Simulation summary

Task: estimate the MS-PBEl result for Ti2CrIr2CuGa2 in P-4m2 (+1.5% uniaxial strain along [100]).
Answer: magnetization M 0.2 μB per atom

Task: estimate the DFT-LDA result for ZrNbSe2Te2 in P-3m1 (on the lattice of ZrTiSe2Te2).
Answer: density of electronic states g(E) within roughly 0.2 eV on either side of the Fermi level 0.672 states/eV per atom

Q: What does r²SCAN give for monoclinic Ag2CO3 (+1.5% uniaxial strain along [100], other dimensions held)?
A: The electron band mass is 0.72 m_0.

Q: What does GGA-PBEsol give for Cd3Hg2Se5 in Imm2?
A: The G_VRH is 14.91 GPa, the polycrystalline Young's modulus (Hill) is 40.83 GPa, the Poisson's ratio (Voigt–Reuss–Hill average) is 0.369, the longitudinal wave velocity of the polycrystalline aggregate is 3.301 km s⁻¹, the polycrystalline shear wave velocity is 1.504 km s⁻¹ and the Debye temperature (elastic) is 165.2 K.

Task: estimate the GGA-PBEsol result for RhCo2Ni8 in C2/m (-1.6% biaxial strain in the (010) plane).
Answer: magnetization M 0.8 μB per atom

Task: estimate the GLLB-SC result for InGa3Al4N8 in P3m1 (at 3 GPa).
Answer: hole effective mass (harmonic mean over directions) 0.827 m_0

Q: What does r²SCAN give for Sc6GeC in P2/m?
A: The E_form is -0.3 eV/atom.

Task: estimate the r²SCAN result for TaVSi2As2 in P4mm.
Answer: density of electronic states g(E) within roughly 0.2 eV on either side of the Fermi level 0.226 states/eV per atom